RPA+rSE@PBEsol//r2SCAN+rVV10 gives AlMe2Cl adsorbed on amorphous HfO2 with 6.7 OH per nm² (coverage 0.84 per nm², intact) (remark: not checked against measurements; one small patch, and a learned potential made the glass; counts from the monomer, though the vapour can be largely dimers) an adsorption energy (negative if bound) of -2.05 eV. r2SCAN gives a Si dangling bond (backed by three O) with added F near the interface of SiO2 on Si(001) (model 4) (3.3 Å into the amorphous SiO2 from interface 1) (remark: one site in one model; shallow levels aren't counted; a lower structure may be missing) a stable charge across the gap of Si of 0.00 e. r2SCAN gives polar orthorhombic (Pca21) HfO₂ with Ce on 6.25% of the cation sites ((001) film at -3% biaxial strain, one quasi-random Hf30Ce2O64 cell, uniform polarization reversal with the polar and spacer layers swapping roles) (remark: not checked against measurements) a switching barrier of 75.9 meV per formula unit, an energy of the reversed state relative to the start, with the dopants left in place of 0.0 meV per formula unit and a spontaneous polarization (half the charge switched along c) of 58.9 μC/cm². HISS predicts that V_O–2H complex near the interface of a-SiO₂ on a-InGaZnO₄ (3.3 Å into the amorphous InGaZnO4 from interface 1) (remark: one site in one model; shallow levels aren't counted; the passivant doesn't stay bonded at the defect; includes a wider rearrangement of the stack) has a stable charge with the Fermi level at the VBM of amorphous InGaZnO4 of 4 e and a stable charge with the Fermi level at the CBM of amorphous InGaZnO4 of 2 e.